{"formula": "fourth transition state in the aqueous cleavage of the B-N bond of B(NH2)(OH)-NHB(NH2)2 (a cluster model of boron nitride) by water", "case": "3 further explicit waters, in pure water, associative path; at this point: H transfer", "xc": "ωB97M-V/SMD//B3LYP-D4", "Wiberg bond order between the central B and the leaving N": 0.56, "intrinsic atomic orbital partial charge on the central boron atom [e]": 0.85, "partial charge on the leaving nitrogen from intrinsic atomic orbital analysis [e]": -0.73}